Simulation summary

[r²SCAN+D3(BJ)] ordered SiS0.5Te1.5 (Cm, no. 8): CBM effective mass = 0.54 m_0
[HLE16] ordered AuSeI0.25Br0.75 (P1, no. 1): CBM effective mass = 0.54 m_0
[r²SCAN+D3(BJ)] GeSbSe3 (R-3, no. 148): CBM effective mass = 0.13 m_0
[HSE12s+SOC] RbTlO (R3m): CBM effective mass = 0.29 m_0
[BEEF-vdW] InPCl6 (P312, no. 149): CBM effective mass = 0.90 m_0
[EV93] MgZrIrGa (F-43m, no. 216): CBM effective mass = 1.43 m_0
[revTPSS] Bi2OSe2 (Cmc21, no. 36): CBM effective mass = 0.31 m_0
[r²SCAN] Cs5CuAs2 (R-3m): CBM effective mass = 0.44 m_0
[optB88-vdW] Sr2HfPtO6 (C2/m, no. 12) (remark: doubtful): CBM effective mass = 0.50 m_0
[r²SCAN] K2H6GeO6 (R-3, no. 148): CBM effective mass = 0.43 m_0
[HSE] Li2CdSnTe4 (I-42m, no. 121) (remark: doubtful): CBM effective mass = 0.18 m_0
[GGA-PBEsol] ordered Sr0.8Ca0.2S (I4/mmm, no. 139) (remark: doubtful): CBM effective mass = 0.40 m_0
[rVV10] InBi5S2Se2Te5 (Cm): CBM effective mass = 0.16 m_0
[r²SCAN] KAgO2 (C2/m): CBM effective mass = 0.89 m_0
[r²SCAN] KRhO2 (P63/mmc, no. 194): CBM effective mass = 1.26 m_0
[TASK] ordered ZnSe0.25Te0.75 (R3m, no. 160): CBM effective mass = 0.19 m_0